{"compound": "Pb5SnSe6", "space_group": "C2/m", "method": "HSE", "density [g/cm3]": 7.766, "mean distance to the closest neighbouring atom [Å]": 3.050, "cell parameter a [Å]": 7.526, "b [Å]": 13.04, "unit-cell parameter c [Å]": 7.527, "β (conventional cell) [degrees]": 109.5}
{"compound": "GeSSe", "space_group": "P63mc", "method": "HSE", "remark": "doubtful: it includes the strain energy of another functional's geometry", "heat of formation [eV atom⁻¹]": -0.15}
{"compound": "InCaSi", "space_group": "P63/mmc", "system": "at 2 gigapascals", "method": "r²SCAN", "cell parameter a [Å]": 4.745, "unit-cell parameter c [Å]": 6.804, "density [g/cm3]": 4.580, "mean distance to the closest neighbouring atom [Å]": 2.901, "average distance from the Si site to its 3 nearest neighbors [Å]": 2.740}
{"compound": "La2TaNbO8", "space_group": "C2", "system": "-0.8% biaxial strain in the (100) plane", "method": "r²SCAN", "electron effective mass [m_0]": 2.98}
{"compound": "Cd2OSe", "space_group": "P4/nmm", "method": "HSE", "heat of formation [eV atom⁻¹]": -0.77}
{"compound": "Ga5Al3Ca2", "space_group": "Amm2", "system": "biaxial ε∥ = +1%, (010) plane", "method": "r²SCAN", "cell parameter a [Å]": 6.234, "b [Å]": 6.124, "unit-cell parameter c [Å]": 10.84, "density [g/cm3]": 4.091, "mean distance to the closest neighbouring atom [Å]": 2.718, "shortest Ga–neighbor distance in the first coordination shell [Å]": 2.503}
{"compound": "Ta3ZrSi2C6", "space_group": "P3m1", "method": "HSEsol", "calculated VBM–CBM gap [eV]": 0.00}
{"compound": "NaCN", "space_group": "R3m", "method": "PET-OMat-S (machine-learned potential)", "heat of formation [eV atom⁻¹]": -0.19, "observed": "NaCN (B1, Fm-3m): formation enthalpy -90.7 kJ/mol (298 K)"}